Computed values

aluminum nitride, Ru(Al) defect, charge +1, atom: Al with 4 N at 1.88 to 1.96 Å, 4.8 Å from the defect by r²SCAN → QTAIM atomic charge of Al in the ground state 2.40 e, Δq_Bader(Al) relative to the pristine bulk 0.00 e
alpha-aluminum oxide in R-3c, C(O)-N(O), charge state +3 by r²SCAN → q_Bader(Al) for one atom 1.9 Å from the defect center 2.48 e, q_Bader(O) for one atom 1.9 Å from the defect center -1.41 e, mean Bader charge on 2 Al atoms at 2.4 Å from the defect centre 2.48 e, q_Bader(O) for one atom 2.4 Å from the defect center -1.65 e, mean Bader charge on 2 O atoms at 2.5 Å from the defect centre -1.67 e, mean Bader charge on 2 Al atoms at 2.6 Å from the defect centre 2.50 e